Simulation summary

DFT-PBEsol run on Ge4Ir4Nb3 (Immm, orthorhombic) finished: formation energy = -0.35 eV/atom